Simulation summary

| Crystal | Symmetry | System | Theory | Remark | Result | expt. |
|---|---|---|---|---|---|---|
| CsHgI$_6$PdRb | P4$_2$/mmc, no. 131 | - | DFT (PBE) | doubtful | hole eff. mass (directional harmonic avg.) 1.420 m₀ | - |
| CGe$_3$Ta$_4$ | P$\bar{4}$3m, no. 215 | - | RPBE | - | volume per atom 21.9 Å³ per atom | - |
| F$_5$InOP | C2/m, no. 12 | - | SevenNet-0 (machine-learned potential) | - | volume per atom 15.2 Å³ per atom | - |
| CaO$_2$Zn | Cm, no. 8 | - | MACE-MPA-0 (machine-learned potential) | - | formation energy from the elements -2.23 eV/atom | - |
| CN$_4$V$_5$ | R$\bar{3}$m, no. 166 | biaxial ε$_∥$ = -1%, (11$\bar{2}$0) plane | DFT (PBEsol) | - | density of states within about 0.2 eV of the Fermi energy 0.716 states/eV per atom; strain energy 3.497 meV/atom; half-trace of the in-plane stress tensor (compression negative) -6.674 GPa | - |
| C$_3$CrMoTa | P3m1, no. 156 | biaxial ε$_∥$ = -2%, (0001) plane | MACE-MPA-0 (machine-learned potential) | - | volume per atom 9.8 Å³ per atom | - |
| ordered Sn$_{0.5}$Ge$_{0.25}$Si$_{0.25}$ | Pmm2, no. 25 | +1.5% biaxial strain in (001), no Poisson relaxation | PBEsol+SOC | - | density of states within about 0.2 eV of the Fermi energy 0.076 states/eV per atom | - |
| ordered In$_{0.25}$Ga$_{0.5}$Al$_{0.25}$As | Cm, no. 8 | - | DFT-LDA | - | average distance from the As site to its 4 nearest neighbors 2.481 angstrom | - |
| Zn7S6Se | R3m | - | SevenNet-l3i5 (machine-learned potential) | - | bulk modulus 68 GPa | - |
| SeTeZr | P3m1, no. 156 | - | PBE+D3(BJ) | - | volume per atom 26.2 Å³ per atom | - |
| ordered GaSe$_{0.5}$S$_{0.5}$ | - | ultrathin sheet | HSE06@PBE | doubtful | conduction band minimum below the vacuum level 3.76 eV | - |
| C$_6$Co$_{12}$Eu | R$\bar{3}$m, no. 166 | - | PBE+U | - | magnetic moment per atom 0.13 μB per atom | - |
| ordered CsSnCl$_{1.5}$Br$_{1.5}$ | P$\bar{4}$m2, no. 115 | - | PET-OMAD-S (machine-learned potential) | without LO-TO splitting | highest phonon wavenumber at q = 0 (without LO–TO splitting) 200 1/cm | - |
| In2Ga2PSbAs2 | C2 | at 6 GPa | DFT (PBE) | - | lattice parameter along the a axis 12.90 angstrom; lattice constant b 5.859 angstrom; c lattice constant 5.862 angstrom; density 5.620 g/cm³; average nearest-neighbor distance ⟨d$_{NN}$⟩ 2.434 angstrom; shortest bond length from Sb to its first coordination sphere 2.585 angstrom | - |
| CrMnSb$_2$ | Pnnm, no. 58 | - | DFT (PBEsol) | - | density 7.670 g/cm³; average nearest-neighbor distance ⟨d$_{NN}$⟩ 2.677 angstrom; lattice parameter along the a axis 5.545 angstrom; lattice constant b 6.884 angstrom; c lattice constant 3.976 angstrom; average distance from the Sb site to its 6 nearest neighbors 2.681 angstrom | - |
| silicon(IV) oxide (SiO$_2$) | I4$_1$/amd, no. 141 | P = 9 GPa | non-SCC DFTB (tight binding) | - | enthalpy relative to the P3121 phase 147.9 meV/atom | - |
| Co$_2$FeNi$_2$ | I4/mmm, no. 139 | - | WC | doubtful: it includes the strain energy of another functional's geometry | formation energy from the elements 0.02 eV/atom | - |
| ordered Ba$_{0.5}$Ca$_{0.5}$HfO$_3$ | Fm$\bar{3}$m, no. 225 | - | rSCAN | doubtful | hole eff. mass (directional harmonic avg.) 1.271 m₀ | - |
| indium monophosphide (InP) | - | +2% biaxial strain in (001), no Poisson relaxation | SCAN | - | conduction-band effective mass 0.04 m₀ | unstrained InP (F-43m): electron mass = 0.077 m_e (conductivity) |
| ordered BaAgP$_{0.5}$As$_{0.5}$ | P$\bar{6}$m2, no. 187 | - | PBE+D3 | without LO-TO splitting | highest phonon wavenumber at q = 0 (without LO–TO splitting) 196 1/cm | - |
| Pb2Sc2Se5 | P-3m1 | P-3m1 order with 43% unlike pairs | DFT (PBE) | doubtful: it includes the strain energy of another functional's geometry | energy relative to the P$\bar{3}$m1 ordering with 29% unlike pairs 31.29 meV/atom | - |
| In2PSb | P3m1 | - | PBE+D3 | without LO-TO splitting | highest phonon wavenumber at q = 0 (without LO–TO splitting) 288 1/cm | - |
| NaKNiF4 | I4mm | +1.2% biaxial strain in the (001) plane | DFT (PBEsol) | - | volume per atom 14.1 Å³ per atom | - |
| Al$_3$AsNP | P3m1, no. 156 | +0.75% [0001] uniaxial strain | vdW-DF-cx | - | volume per atom 18.1 Å³ per atom | - |